Simulation summary

Formula  Space group  Theory  Remark  Formation energy [eV per atom]
TaW7  Immm  N12  doubtful: it includes the strain energy of another functional's geometry  -0.1
orthorhombic Sn6S2SeTe3  Pmmm  PBEsol  -  -0.3
Heusler AlRu2Nb  -  PET-OMAD-S (machine-learned potential)  -  -0.6
monoclinic Al2GaIn3As5P  Cm  LDA  doubtful: it includes the strain energy of another functional's geometry  -0.3
trigonal Ga5InAsP5  P3m1  r²SCAN  -  -0.5
RuCo3Ni4Ge4  P3m1  r²SCAN  doubtful  -0.1
trigonal HfWS2Te2  P-3m1  BEEF-vdW  doubtful: it includes the strain energy of another functional's geometry  -0.5
Sn8Si7C  R3m  r²SCAN  -  0.3
orthorhombic W2S2TeSe  Imm2  PBEsol  -  -0.5
orthorhombic Ag4Co3Sr2  Fmmm  MS-B86bl  not the ground state; doubtful: it includes the strain energy of another functional's geometry  0.1
Mo3GeSi5  I4mm  r²SCAN  -  -0.4
Hf9Pd11  I4/m  PBEsol  -  -0.7